Calculated properties

formula & symmetry & system & method & remark & result \\
\hline
RbCl & R3m & Ba substituting for Rb (site 1 of 2), 1 in 14 & PBEsol & doubtful: the moment doesn't fit the electron count, so bands are partly filled on this k-mesh & net spin moment of the cell 0.749 μB; largest spin moment on one atom 0.013 μB \\
trigonal Al1 B2 Ga1 N4 & #156 & substitutional lead on the gallium site (site 2 of 2), 12.5% Pb-doped & PBEsol+SOC & - & net spin moment of the cell 0.999 μB; largest spin moment on one atom 0.258 μB; largest orbital moment on one atom, in size 0.000 μB \\
monoclinic O5 Y2 Zr1 & #15 & neutral native yttrium interstitial, simulation box of 32 atoms & LDA & doubtful: the moment doesn't fit the electron count, so bands are partly filled on this k-mesh & net spin moment of the cell 0.776 μB; largest spin moment on one atom 0.118 μB \\
monoclinic Al2 Ca1 O4 & #11 & substitutional mercury on the aluminum site (site 2 of 2), 1/16 substitution & PBEsol & - & net spin moment of the cell 1 μB; largest spin moment on one atom 0.251 μB \\
tetragonal Cl4 Cs2 F2 Ge1 & #139 & substitutional aluminum on the germanium site, 1/4 substitution & LDA & doubtful & net spin moment of the cell 0.000 μB; largest spin moment on one atom 0.000 μB \\
hexagonal Ga1 O3 V1 & #194 & substitutional titanium on the gallium site, 1/8 substitution & mTASK & - & net spin moment of the cell 17 μB; largest spin moment on one atom 2.142 μB \\
orthorhombic O5 Ta2 & #65 & substitutional palladium on the tantalum site, 8.33% Pd-doped & PBEsol & doubtful: the moment doesn't fit the electron count, so bands are partly filled on this k-mesh & net spin moment of the cell 0.683 μB; largest spin moment on one atom 0.074 μB \\
tetragonal Mn2 Te4 Zn1 & #141 & substitutional cadmium on the zinc site, 1/4 substitution & HISS & - & net spin moment of the cell 32 μB; largest spin moment on one atom 4.504 μB \\
ordered inverse spinel Zn₂TiO₄ & - & substitutional tantalum on the titanium site, 1/4 substitution & LDA & doubtful: the moment doesn't fit the electron count, so bands are partly filled on this k-mesh & net spin moment of the cell 0.664 μB; largest spin moment on one atom 0.259 μB \\
PbB4O7 & Pmn21 & Ga substituting for Pb, 1 in 4 & PBEsol & - & net spin moment of the cell 1 μB; largest spin moment on one atom 0.259 μB \\
Mn2FeC6N6 & P-31m & neutral Mn vacancy, 30-atom cell & PBEsol & - & net spin moment of the cell 3 μB; largest spin moment on one atom 4.172 μB \\
triclinic Ca1 F6 Hg1 Tl2 & #1 & neutral thallium-site vacancy (6-fold site), simulation box of 30 atoms & r²SCAN+rVV10 & - & net spin moment of the cell 1 μB; largest spin moment on one atom 0.359 μB \\